Simulation summary

Task: estimate the r2SCAN+rVV10//rev-vdW-DF2 result for HN(CH<sub>3</sub>)<sub>2</sub> adsorbed on the N/Ti termination of TiN(100) (remark: the same calculation in rev-vdW-DF2 missed its lab check on binding energies).
Answer: harmonic free energy of adsorption at 10 Pa (200 °C) 0.14 eV, harmonic free energy of adsorption at 10 Pa (300 °C) 0.40 eV and harmonic free energy of adsorption at 10 Pa (400 °C) 0.64 eV

Q: What does optB88-vdW//rev-vdW-DF2 give for CH<sub>3</sub>CH<sub>2</sub>CH<sub>3</sub> adsorbed on the Ni/Si termination of NiSi(111) (remark: the same calculation in rev-vdW-DF2 missed its lab check on binding energies)?
A: The harmonic free energy of adsorption at 10 Pa (200 °C) is 0.65 eV, the harmonic free energy of adsorption at 10 Pa (300 °C) is 0.86 eV and the harmonic free energy of adsorption at 10 Pa (400 °C) is 1.07 eV.

Task: estimate the r2SCAN+rVV10//rev-vdW-DF2 result for cyclo[C(CH2CH3)CH2CH2CHCHCH] adsorbed on Ru(0001) (remark: the same calculation in rev-vdW-DF2 missed its lab check on binding energies).
Answer: harmonic free energy of adsorption at 10 Pa (200 °C) -1.63 eV, harmonic free energy of adsorption at 10 Pa (300 °C) -1.33 eV and harmonic free energy of adsorption at 10 Pa (400 °C) -1.04 eV

Q: What does optB88-vdW//rev-vdW-DF2 give for AlHBr<sub>2</sub>* on Al-terminated Al<sub>3</sub>Ta(110) (remark: the same calculation in rev-vdW-DF2 missed its lab check on binding energies)?
A: The harmonic free energy of adsorption at 10 Pa (200 °C) is -0.95 eV, the harmonic free energy of adsorption at 10 Pa (300 °C) is -0.68 eV and the harmonic free energy of adsorption at 10 Pa (400 °C) is -0.42 eV.

Task: estimate the rev-vdW-DF2 result for ZnCl2 adsorbed on Ni(111) (remark: this method missed its lab check on binding energies; some starts fell apart, so it may be short-lived).
Answer: harmonic free energy of adsorption at 10 Pa (200 °C) -0.55 eV, harmonic free energy of adsorption at 10 Pa (300 °C) -0.32 eV and harmonic free energy of adsorption at 10 Pa (400 °C) -0.09 eV

Q: What does rev-vdW-DF2 give for cod adsorbed on Si-terminated PtSi(011) (axes b < a < c) (cod: 1,5-cyclooctadiene) (remark: this method missed its lab check on binding energies)?
A: The harmonic free energy of adsorption at 10 Pa (200 °C) is -0.53 eV, the harmonic free energy of adsorption at 10 Pa (300 °C) is -0.25 eV and the harmonic free energy of adsorption at 10 Pa (400 °C) is 0.04 eV.

Task: estimate the r2SCAN+rVV10//rev-vdW-DF2 result for SiHCl<sub>3</sub> adsorbed on C54-TiSi<sub>2</sub>(111) with Si termination (remark: the same calculation in rev-vdW-DF2 missed its lab check on binding energies; an adsorbed state has a lower form, perhaps behind a barrier; a pose with a barely broken bond is lower; some starts fell apart, so it may be short-lived).
Answer: harmonic free energy of adsorption at 10 Pa (200 °C) 0.82 eV, harmonic free energy of adsorption at 10 Pa (300 °C) 1.05 eV and harmonic free energy of adsorption at 10 Pa (400 °C) 1.28 eV

Q: What does RPBE//rev-vdW-DF2 give for the MoOCl adsorbate on a Mo/Si-terminated (110) slab of tetragonal MoSi<sub>2</sub> (remark: the same calculation in rev-vdW-DF2 missed its lab check on binding energies)?
A: The harmonic free energy of adsorption at 10 Pa (200 °C) is -2.60 eV, the harmonic free energy of adsorption at 10 Pa (300 °C) is -2.30 eV and the harmonic free energy of adsorption at 10 Pa (400 °C) is -2.01 eV.

Q: What does rev-vdW-DF2 give for Al(N(CH<sub>3</sub>)<sub>2</sub>)2(2,4-pentanedionate) adsorbed on a (110)-oriented IrAl substrate with a mixed Al/Ir terminating layer (acac: acetylacetonate) (remark: this method missed its lab check on binding energies)?
A: The harmonic free energy of adsorption at 10 Pa (200 °C) is -0.79 eV, the harmonic free energy of adsorption at 10 Pa (300 °C) is -0.41 eV and the harmonic free energy of adsorption at 10 Pa (400 °C) is -0.02 eV.

Task: estimate the r2SCAN+rVV10//rev-vdW-DF2 result for SiO adsorbed on Rh(111) (remark: the same calculation in rev-vdW-DF2 missed its lab check on binding energies; the slab's lower magnetic state isn't used).
Answer: harmonic free energy of adsorption at 10 Pa (200 °C) -2.22 eV, harmonic free energy of adsorption at 10 Pa (300 °C) -1.98 eV and harmonic free energy of adsorption at 10 Pa (400 °C) -1.75 eV

Q: What does RPBE//rev-vdW-DF2 give for adsorbed SiHI<sub>3</sub> on the silicon-terminated (210) surface of TiSi (indexed with b < c < a) (remark: the same calculation in rev-vdW-DF2 missed its lab check on binding energies; an adsorbate has partly split; some starts fell apart, so it may be short-lived)?
A: The harmonic free energy of adsorption at 10 Pa (200 °C) is 0.82 eV, the harmonic free energy of adsorption at 10 Pa (300 °C) is 1.08 eV and the harmonic free energy of adsorption at 10 Pa (400 °C) is 1.34 eV.

Q: What does RPBE//rev-vdW-DF2 give for adsorbed AlF<sub>3</sub> on Ir(111) (remark: the same calculation in rev-vdW-DF2 missed its lab check on binding energies)?
A: The harmonic free energy of adsorption at 10 Pa (200 °C) is 0.76 eV, the harmonic free energy of adsorption at 10 Pa (300 °C) is 1.00 eV and the harmonic free energy of adsorption at 10 Pa (400 °C) is 1.25 eV.

Task: estimate the rev-vdW-DF2 result for BF3 adsorbed on Mo(110) (remark: this method missed its lab check on binding energies).
Answer: harmonic free energy of adsorption at 10 Pa (200 °C) 0.54 eV, harmonic free energy of adsorption at 10 Pa (300 °C) 0.78 eV and harmonic free energy of adsorption at 10 Pa (400 °C) 1.02 eV

Task: estimate the r2SCAN+rVV10//rev-vdW-DF2 result for adsorbed SiH<sub>2</sub>F<sub>2</sub> on the Ni-terminated (100) surface of δ-Ni<sub>2</sub>Si (axis convention b < a < c) (remark: the same calculation in rev-vdW-DF2 missed its lab check on binding energies).
Answer: harmonic free energy of adsorption at 10 Pa (200 °C) -0.91 eV, harmonic free energy of adsorption at 10 Pa (300 °C) -0.66 eV and harmonic free energy of adsorption at 10 Pa (400 °C) -0.41 eV

Task: estimate the rev-vdW-DF2 result for SiF<sub>3</sub>CH<sub>3</sub>* on Si-terminated NiSi<sub>2</sub>(111) (remark: this method missed its lab check on binding energies).
Answer: harmonic free energy of adsorption at 10 Pa (200 °C) 0.86 eV, harmonic free energy of adsorption at 10 Pa (300 °C) 1.09 eV and harmonic free energy of adsorption at 10 Pa (400 °C) 1.30 eV

Q: What does RPBE//rev-vdW-DF2 give for adsorbed WOI on W(110) (remark: the same calculation in rev-vdW-DF2 missed its lab check on binding energies)?
A: The harmonic free energy of adsorption at 10 Pa (200 °C) is -4.01 eV, the harmonic free energy of adsorption at 10 Pa (300 °C) is -3.71 eV and the harmonic free energy of adsorption at 10 Pa (400 °C) is -3.40 eV.

Task: estimate the optB88-vdW//rev-vdW-DF2 result for Al(CH3CH(CH2)CH3)2(CH2CHCH2) adsorbed on Al/Rh-terminated RhAl(110) (remark: the same calculation in rev-vdW-DF2 missed its lab check on binding energies; a bond is so stretched that an adsorbate may be little more than its pieces).
Answer: harmonic free energy of adsorption at 10 Pa (200 °C) -1.17 eV, harmonic free energy of adsorption at 10 Pa (300 °C) -0.86 eV and harmonic free energy of adsorption at 10 Pa (400 °C) -0.56 eV

Q: What does rev-vdW-DF2 give for Al(Me-amd)Cl<sub>2</sub>* on mixed Al/Co-terminated CoAl(110) (Me-amd: N,N'-dimethylacetamidinate) (remark: this method missed its lab check on binding energies)?
A: The harmonic free energy of adsorption at 10 Pa (200 °C) is -0.40 eV, the harmonic free energy of adsorption at 10 Pa (300 °C) is -0.06 eV and the harmonic free energy of adsorption at 10 Pa (400 °C) is 0.27 eV.

Q: What does optB88-vdW//rev-vdW-DF2 give for SiF<sub>2</sub>* on Si-terminated Mo<sub>3</sub>Si(110) (remark: the same calculation in rev-vdW-DF2 missed its lab check on binding energies)?
A: The harmonic free energy of adsorption at 10 Pa (200 °C) is -0.64 eV, the harmonic free energy of adsorption at 10 Pa (300 °C) is -0.39 eV and the harmonic free energy of adsorption at 10 Pa (400 °C) is -0.15 eV.

Q: What does optB88-vdW//rev-vdW-DF2 give for Cu(iPr-amd) adsorbed on Al-terminated θ-CuAl2(001) (iPr-amd: N,N'-diisopropylacetamidinate) (remark: the same calculation in rev-vdW-DF2 missed its lab check on binding energies)?
A: The harmonic free energy of adsorption at 10 Pa (200 °C) is -2.81 eV, the harmonic free energy of adsorption at 10 Pa (300 °C) is -2.49 eV and the harmonic free energy of adsorption at 10 Pa (400 °C) is -2.17 eV.

Task: estimate the r2SCAN+rVV10//rev-vdW-DF2 result for MoO<sub>2</sub>Cl<sub>2</sub> bound to the (001) face of β-Mo<sub>2</sub>N terminated by both molybdenum and nitrogen (remark: the same calculation in rev-vdW-DF2 missed its lab check on binding energies).
Answer: harmonic free energy of adsorption at 10 Pa (200 °C) -4.54 eV, harmonic free energy of adsorption at 10 Pa (300 °C) -4.23 eV and harmonic free energy of adsorption at 10 Pa (400 °C) -3.93 eV

Task: estimate the optB88-vdW//rev-vdW-DF2 result for SiFI3 adsorbed on Si-terminated MnP-type RhSi(011) (axes b < a < c) (remark: the same calculation in rev-vdW-DF2 missed its lab check on binding energies; some starts fell apart, so it may be short-lived).
Answer: harmonic free energy of adsorption at 10 Pa (200 °C) 0.36 eV, harmonic free energy of adsorption at 10 Pa (300 °C) 0.62 eV and harmonic free energy of adsorption at 10 Pa (400 °C) 0.88 eV

Task: estimate the RPBE//rev-vdW-DF2 result for Si-terminated IrSi(011) slab (axes b < a < c) carrying adsorbed CH<sub>3</sub>NCCH<sub>2</sub> (remark: the same calculation in rev-vdW-DF2 missed its lab check on binding energies).
Answer: harmonic free energy of adsorption at 10 Pa (200 °C) -0.13 eV, harmonic free energy of adsorption at 10 Pa (300 °C) 0.17 eV and harmonic free energy of adsorption at 10 Pa (400 °C) 0.47 eV

Q: What does RPBE//rev-vdW-DF2 give for C2H4 adsorbed on Si-terminated tetragonal WSi2(112) (remark: the same calculation in rev-vdW-DF2 missed its lab check on binding energies)?
A: The harmonic free energy of adsorption at 10 Pa (200 °C) is 0.50 eV, the harmonic free energy of adsorption at 10 Pa (300 °C) is 0.76 eV and the harmonic free energy of adsorption at 10 Pa (400 °C) is 1.01 eV.

Task: estimate the r2SCAN+rVV10//rev-vdW-DF2 result for SiClI3 adsorbed on Si-terminated HfSi(210) (axes b < c < a) (remark: the same calculation in rev-vdW-DF2 missed its lab check on binding energies; an adsorbate has partly split; a pose with a barely broken bond is lower; some starts fell apart, so it may be short-lived).
Answer: harmonic free energy of adsorption at 10 Pa (200 °C) -1.55 eV, harmonic free energy of adsorption at 10 Pa (300 °C) -1.29 eV and harmonic free energy of adsorption at 10 Pa (400 °C) -1.03 eV

Task: estimate the r2SCAN+rVV10//rev-vdW-DF2 result for HMe-amd adsorbed on Cu(111) (HMe-amd: N,N'-dimethylacetamidine) (remark: the same calculation in rev-vdW-DF2 missed its lab check on binding energies).
Answer: harmonic free energy of adsorption at 10 Pa (200 °C) 0.08 eV, harmonic free energy of adsorption at 10 Pa (300 °C) 0.35 eV and harmonic free energy of adsorption at 10 Pa (400 °C) 0.61 eV

Q: What does r2SCAN+rVV10//rev-vdW-DF2 give for adsorbed AlCl3 on Al-terminated RuAl(100) (remark: the same calculation in rev-vdW-DF2 missed its lab check on binding energies)?
A: The harmonic free energy of adsorption at 10 Pa (200 °C) is -1.35 eV, the harmonic free energy of adsorption at 10 Pa (300 °C) is -1.09 eV and the harmonic free energy of adsorption at 10 Pa (400 °C) is -0.83 eV.

Q: What does optB88-vdW//rev-vdW-DF2 give for CH3C(CH2)CH3 adsorbed on Al/Sc-terminated Al3Sc(111) (remark: the same calculation in rev-vdW-DF2 missed its lab check on binding energies)?
A: The harmonic free energy of adsorption at 10 Pa (200 °C) is 0.49 eV, the harmonic free energy of adsorption at 10 Pa (300 °C) is 0.72 eV and the harmonic free energy of adsorption at 10 Pa (400 °C) is 0.95 eV.

Task: estimate the optB88-vdW//rev-vdW-DF2 result for Co(acac)2 adsorbed on Si-terminated CoSi2(111) (acac: acetylacetonate) (remark: the same calculation in rev-vdW-DF2 missed its lab check on binding energies).
Answer: harmonic free energy of adsorption at 10 Pa (200 °C) -0.35 eV, harmonic free energy of adsorption at 10 Pa (300 °C) 0.00 eV and harmonic free energy of adsorption at 10 Pa (400 °C) 0.35 eV

Task: estimate the r2SCAN+rVV10//rev-vdW-DF2 result for MoH2Cp2 adsorbed on Si-terminated Mo5Si3(110) (remark: the same calculation in rev-vdW-DF2 missed its lab check on binding energies).
Answer: harmonic free energy of adsorption at 10 Pa (200 °C) -0.33 eV, harmonic free energy of adsorption at 10 Pa (300 °C) -0.05 eV and harmonic free energy of adsorption at 10 Pa (400 °C) 0.23 eV

Task: estimate the RPBE//rev-vdW-DF2 result for adsorbed AlCl2I on Al-terminated Al3Ti(110) (remark: the same calculation in rev-vdW-DF2 missed its lab check on binding energies).
Answer: harmonic free energy of adsorption at 10 Pa (200 °C) 0.08 eV, harmonic free energy of adsorption at 10 Pa (300 °C) 0.35 eV and harmonic free energy of adsorption at 10 Pa (400 °C) 0.61 eV

Q: What does r2SCAN+rVV10//rev-vdW-DF2 give for the C<sub>2</sub>H<sub>4</sub>–ScSi(010) adsorption system (scandium/silicon surface termination, Miller indices in the c < a < b setting) (remark: the same calculation in rev-vdW-DF2 missed its lab check on binding energies)?
A: The harmonic free energy of adsorption at 10 Pa (200 °C) is 0.10 eV, the harmonic free energy of adsorption at 10 Pa (300 °C) is 0.34 eV and the harmonic free energy of adsorption at 10 Pa (400 °C) is 0.58 eV.